{"formula": "Pca2_1 ZrO2 (111) slab in vacuum (5 cation layers)", "case": "polar axis along c, 3 H2O adsorbed on each surface and 1 H⁺ transferred from the positive to the negative surface per 46 Å² cell", "xc": "one-shot HSE06 on r2SCAN+rVV10 orbitals and geometries", "remark": "not checked against measurements", "surface energy (mean of both faces, relative to the crystal and free H2O at 0 K) [J/m2]": 0.1, "energy relative to the bulk monoclinic (P21/c) phase and free H2O at 0 K [meV per cation]": 83.4, "energy of the crystal that it was cut from relative to the bulk monoclinic (P21/c) phase [meV per cation]": 62.4, "energy change from the bare film (per cell, taking up H2O, negative if favorable) [eV]": -6.694}
{"formula": "slab model of the monoclinic Hf0.5Zr0.5O2 (001) surface (P21/c, free-standing, 6 cation layers)", "case": "alternating Hf and Zr planes, 1 O per surface per 27 Å² cell replaced by 2 Cl each", "xc": "PBEsol on r2SCAN+rVV10 geometries", "remark": "not checked against measurements", "surface energy (mean of both faces, relative to the crystal and free HCl and H2O at 0 K) [J/m2]": 0.7, "energy relative to the bulk monoclinic (P21/c) phase and free HCl and H2O at 0 K [meV per cation]": 183.9, "energy of the crystal that it was cut from relative to the bulk monoclinic (P21/c) phase [meV per cation]": 0.1, "energy change from the bare film (per O replaced by 2 Cl, taking up HCl and giving off H2O, negative if favorable) [eV]": -1.586, "magnitude of the difference between its faces' vacuum levels [eV]": 0.37}